DFT results

When NbSi₂C₂Sn (#156) is calculated with PBEsol, the density of states within about 0.2 eV of the Fermi level is 0.683 states/eV per atom.

In experiments on unstrained Ga0.5In0.5Sb (alloy, F-43m), the band gap is 0.34 eV. We ran PBE+D3(BJ) on CuAu-ordered InGaSb2 (P-4m2) (+1% biaxial strain in the (001) plane) and found that its calculated band gap is 0.00 eV.

We ran PBE on rhombohedral Sb (#166) (remark: doubtful) and found that its density of states within about 0.4 eV of the Fermi level is 0.190 states/eV per atom.

When Ga3AlPSb3 (Cm) is calculated with PBE, the formation energy is -0.20 eV per atom.